Task: estimate the PBE result for Pb3C2Ge [C2221, No. 20].
Answer: density of states N(E) averaged over approximately E_F ± 0.4 eV 0.174 states/eV per atom

Task: estimate the PW91 result for the (10-10) face of cesium graphite [P6/mmm, No. 191] (d_slab = 17.2 Å).
Answer: electron work function 2.9 eV

Task: estimate the rVV10 result for the Te_Mo^× defect (next to 5 Se and 1 Te) in WMoTeSe3 [Cm, No. 8] (24-site supercell).
Answer: mean radial shift ⟨Δr⟩ of the defect's first neighbours (negative if inward) 0.228 Å and largest displacement magnitude among host-lattice atoms 0.373 Å

Task: estimate the PBE result for strontium hafnate [Imma, No. 74].
Answer: calculated band gap 4.0 eV
When SrHfO3 (cubic perovskite, Pm-3m) is measured, the band gap is 6.1 eV.

Q: What does PET-OMAD-S (machine-learned potential) give for the (110) surface of half-Heusler YAuSn [F-43m] (9.4 Å film)?
A: The surface energy γ is 1.3 J/m².

Q: What does PBE+D3 give for the Ge_Si^× defect (site 2 of 2) in Sn3GeSi2N8 [Pm, No. 6] (relative to the pure elements, supercell of 28 atoms) (remark: doubtful: it includes the strain energy of another functional's geometry)?
A: The energy of formation is 2.2 eV.

Q: What does PBEsol give for Bi substituting for Sn in Cu2NiSnSe4 [I-4] (1 in 4)?
A: The density of states N(E) averaged over approximately E_F ± 0.4 eV is 0.611 states/eV per atom.

Task: estimate the revTPSS result for the (11-20) face of PbSnSSe [R3m, No. 160] (d_slab = 6.3 Å) (remark: doubtful: it includes the strain energy of another functional's geometry).
Answer: surface energy γ 0.4 J/m²